optB86b-vdW run on CaMgCu [P4/nmm, #129], neutral Cᵢ, 48-atom cell, from the pure elements (remark: doubtful: it includes the strain energy of another functional's geometry) finished: formation energy = 1.23 eV
PBEsol run on AlB2-type CrB₂, (101̄1)-oriented surface, 9.6 Å film finished: WF = 5.18 eV; vs expt.: CrB2 (P6/mmm): work function = 3.36 eV (thermionic constant term, thermionic emission)
r2SCAN+rVV10 run on Cs₂ThI₆ [P3̄m1, #164], (101̄0)-oriented surface, 14.5 Å film finished: EA = 2.32 eV
r²SCAN run on Mg₂NiCu₃ [R3̄m, #166], neutral Vac_{Cu}, 24-atom cell finished: average nearest-neighbor outward relaxation at the defect site = -0.034 Å, maximum host-atom displacement = 0.054 Å
PBEsol+DMFT run on SrLaCoH6 [F-43m], Fe substituting for Co, 1 in 8 finished: largest persistent d-electron local moment in the paramagnet = 0.569 Bohr magnetons, largest instantaneous d-shell magnetic moment = 1.452 Bohr magnetons
HSE06 run on Bi₅SbS₃Te₆, neutral Vac_{S} (site 2 of 3) in a sheet, 30-atom cell, from the pure elements (remark: doubtful: it includes the strain energy of another functional's geometry) finished: formation energy = 1.14 eV
HSE06 run on ZrCo₂P₂ [P3̄m1, #164], (112̄0)-oriented surface, 5.4 Å film finished: WF = 4.34 eV
r²SCAN run on LiBaInCl₆ [P312, #149], (112̄0)-oriented surface, 13.1 Å film finished: specific surface energy = 0.22 J/m²